At the MACE-MPA-0 (machine-learned potential) level, chalcopyrite ZnGeAs₂ (space group I-42d, No. 122) shows a bulk elastic modulus of 63 GPa.